Calculated properties

- cubic Co₂MnSi(110) with a cubic LuPd(110) overlayer: r²SCAN+rVV10 work of separation W_sep 2.98 J/m², shortest distance across the interface 2.48 angstrom, contact potential difference (CPD) -1.29 eV